[DFT (LDA)] orthorhombic Mg3Pb5S8 (magnesium lead sulfide) (space group Amm2), point defect Ga_Mg (site 1 of 2), 1 in 6 (remark: doubtful: it includes the strain energy of another functional's geometry): substitution energy E_sub = 2.46 eV
[DFT-r2SCAN] AgAl5 (space group P-3m1), (10-10) surface, 12.4 Å film: electronic density of states near the Fermi level (within about 0.2 eV) = 0.356 states/eV per atom
[DFT-r2SCAN] BaAu3Tl3 (space group Pmmn): B0 = 46 GPa
[DFT-PBEsol] tetragonal Li3NbO4 (trilithium niobate) (space group I4/mmm), (100) surface, 6.1 Å film: E_vac − E_VBM = 6.08 eV
[DFT-HSE06] orthorhombic Sr-Rh-Zn compound Sr2Rh5Zn5 (space group Pmmm), point defect V_Rh× (next to 3 Rh and 5 Zn), 24-atom cell: electronic density of states near the Fermi level (within about 0.4 eV) = 0.372 states/eV per atom
[DFT-PBEsol] cubic Ba2ZrCrO6 (barium zirconium chromium oxide) (space group Fm-3m), point defect In_Cr, 1 in 4: substitution energy E_sub = 2.52 eV
[HISS] trigonal Lu-Pt-Sn compound LuPtSn (space group P31m), point defect V_Lu×, 27-atom cell: electronic density of states near the Fermi level (within about 0.4 eV) = 0.348 states/eV per atom
[DFT-r2SCAN] CsCaN3O6 (space group R3), neutral Ca vacancy, 44-atom cell: calculated widest band gap in the vicinity of the Fermi level = 2.056 eV, calculated electronic gap between occupied and empty levels = 0.322 eV
[HSE06+D3(BJ)] Mo4S2Se5Te (space group Pm), neutral Te-on-Mo antisite (next to 2 S, 3 Se and 1 Te), 24-atom cell: calculated widest band gap in the vicinity of the Fermi level = 0.438 eV, calculated electronic gap between occupied and empty levels = 0.438 eV
[PBEsol0] Cs2TiSb2 (space group Ibam), neutral Sb vacancy, 30-atom cell: calculated widest band gap in the vicinity of the Fermi level = 1.491 eV, calculated electronic gap between occupied and empty levels = 1.491 eV, net μ_spin per cell = 1 μB, max. atomic spin moment ms = 1.073 μB
[DFT-PBEsol] cubic caesium silver iron chloride (remark: not the ground state): Poisson's ratio νH in the Hill approximation = 0.333, longitudinal wave speed cL in a polycrystal = 3.586 km/s, vt (polycrystal) = 1.796 km/s, Debye characteristic temperature from elastic data = 203.2 K
[HSE12] Ta2RuFe3 (space group P63/mmc), (10-10) surface, 8.2 Å film: electronic density of states near the Fermi level (within about 0.2 eV) = 0.330 states/eV per atom, DOS spin polarization near EF = 2.55 %, max. atomic spin moment ms = 3.498 μB
[OFR2] La7Ir3 (space group P63mc): electronic density of states near the Fermi level (within about 0.4 eV) = 1.086 states/eV per atom
[HISS] hexagonal La3FeAl3Si2 (lanthanum iron aluminum silicide) (space group P-62m), (10-10) surface, 6.1 Å film: calculated energy band gap = 0.00 eV
[DFT-PBEsol] tetragonal Ir2Ca2GeSi (space group P4mm), point defect Ir_Ge×, 24-atom cell, from the pure elements: formation energy E_f = 1.97 eV
[PET-OMat-S (machine-learned potential)] orthorhombic Ca-Ni-Ga compound CaNiGa4(001) slab (space group Pmma), 6.8 Å film: γ_surf = 0.58 J/m2